Simulation summary

Q: What does PET-OMAD-S (machine-learned potential) give for TaAs in Cmcm, #63?
A: The volume is 16.7 Å3/atom.

Task: estimate the r²SCAN result for a Hf<sub>Zr</sub> center in CuPd<sub>2</sub>Zr in Pmmn, #59 (substituted fraction x = 1/8).
Answer: lattice parameter a 4.587 Å, b lattice parameter 5.568 Å, c-axis length 4.857 Å, average of the 12 shortest interatomic distances from the doping site 2.798 Å and ΔV/V (per-atom volumes) -0.191 %

Q: What does HSEsol give for Hf3Mn2Pd in P4/mmm?
A: The theoretical band-gap energy is 0.00 eV.

Q: What does LDA give for an As<sub>Ti</sub> center in C15 Co<sub>2</sub>Ti in Fd-3m, #227 (substituted fraction x = 1/8) (remark: doubtful)?
A: The ΔE<sub>sub</sub> is 1.24 eV.

Task: estimate the r²SCAN+D3(BJ) result for the (100) surface of Rh5Ge2Si in Pbam (8.1 Å film).
Answer: near-Fermi-level density of states (DOS, window half-width ≈ 0.2 eV) 0.750 states/eV per atom

Q: What does PET-OMAD-S+D3(BJ) (machine-learned potential) give for Al<sub>2</sub>SiSe in I-42d, #122?
A: The heat of formation is -0.19 eV/atom.

Q: What does SCAN+rVV10 give for a Hg<sub>Ga</sub> center (12-fold site) in Ga<sub>9</sub>Zn<sub>2</sub>Ca<sub>3</sub> in C2/m, #12 (substituted fraction x = 1/18) (remark: doubtful: it includes the strain energy of another functional's geometry)?
A: The ΔE<sub>sub</sub> is 0.00 eV.

Q: What does HSE06 give for WAs in Pnma, #62?
A: The near-Fermi-level density of states (DOS, window half-width ≈ 0.4 eV) is 0.354 states/eV per atom.

Q: What does HSE06 give for an Au<sub>Ni</sub> center in Zr<sub>2</sub>Ni<sub>2</sub>Ge<sub>3</sub> in P2<sub>1</sub>/m, #11 (substituted fraction x = 1/8)?
A: The near-Fermi-level density of states (DOS, window half-width ≈ 0.4 eV) is 0.307 states/eV per atom.

Q: What does PBEsol give for a (11-20) slab of wurtsalt ZrZnN<sub>2</sub> (slab thickness = 9.8 Å)?
A: The IP is 4.44 eV.

Q: What does PBEsol+DMFT give for a (1 0 0) slab of NiPtCo<sub>2</sub> in I4/mmm, #139 (slab thickness = 3.6 Å)?
A: The largest persistent d-electron local moment in the paramagnet is 1.864 Bohr magnetons and the maximum equal-time d-shell moment is 1.969 Bohr magnetons.

Q: What does HISS give for a (0 1 0) slab of NiCr<sub>2</sub>B<sub>2</sub> in Immm, #71 (slab thickness = 10.8 Å)?
A: The theoretical band-gap energy is 0.00 eV.

Q: What does PBEsol give for Pb<sub>3</sub>Sn in I-42d, #122?
A: The volume is 30.2 Å3/atom.

Q: What does PBE0-1/3 give for Ga<sub>6</sub>PAs<sub>5</sub> in C2, #5?
A: The theoretical band-gap energy is 2.78 eV.

Task: estimate the AM05 result for a W<sub>Ta</sub> center in Ta<sub>2</sub>ScK<sub>3</sub>O<sub>9</sub> in P-3m1, #164 (substituted fraction x = 1/6).
Answer: near-Fermi-level density of states (DOS, window half-width ≈ 0.4 eV) 0.508 states/eV per atom

Task: estimate the PBEsol result for a Mg<sub>Na</sub><sup>0</sup> center in MgNaSO<sub>4</sub>F in C2/c, #15 (32-site supercell, all Δμ = 0 relative to the elemental phases).
Answer: formation enthalpy 2.81 eV